We ran SevenNet-l3i5 (machine-learned potential) on NbNi7 [P-6m2, #187] and found that its K0 is 210 GPa.
When MnCrB8 [P2/m, #10] is calculated with PET-OMat-S (machine-learned potential), the K0 is 263 GPa.
When ZrPt4Se8Te2 [P3m1] is calculated with rVV10, the K0 is 47 GPa.
When Hf3TaP4 [P3m1, #156] is calculated with PET-OMAD-S (machine-learned potential), the K0 is 160 GPa.